Simulation summary

compound, symmetry, case, functional, remark, γ_surf [J m⁻²]
orthorhombic ordered Zr0.5Ti0.5Si (010), Pmc21, 5.2 Å thick film, optB88-vdW, doubtful: it includes the strain energy of another functional's geometry, 2.36
orthorhombic ordered Ta0.5Nb0.5As0.5P0.5 (100), Imm2, 10.1 Å thick film, PET-OMat-S (machine-learned potential), -, 2.33
NbVC, P21/m, "(010) surface, 7.5 Å film", optB88-vdW, doubtful: it includes the strain energy of another functional's geometry, 3.17
Li2CaSi, P4/mmm, "(110) surface, 10.0 Å film", PBEsol+D3(BJ), doubtful: it includes the strain energy of another functional's geometry, 0.74
orthorhombic Al2GaP2As (010), Imm2, 11.7 Å thick film, DFT (PBEsol), -, 1.02
ZnGeO3 ilmenite (11-20), -, 7.6 Å thick film, rigid-ion Morse (force field), -, 1.85
monoclinic InGaAlP3 (010), Cm, 6.0 Å thick film, DFT (PBE), -, 0.77
MgZn2O3, C2, "(100) surface, 14.5 Å film", DFT (PBE), -, 1.24
monoclinic TiW2 (100), C2/m, 7.8 Å thick film, EAM (force field), -, 2.24
rhombohedral GaBSb2 (11-20), R3m, 4.1 Å thick film, MACE-MPA-0 (machine-learned potential), -, 0.35
monoclinic Ti2WSi6 (001), C2/m, 9.1 Å thick film, DFT (PBE), doubtful: it includes the strain energy of another functional's geometry, 1.75
chalcopyrite CuGaTe2 (110), -, 6.4 Å thick film, SevenNet-0+D3(BJ) (machine-learned potential), -, 0.47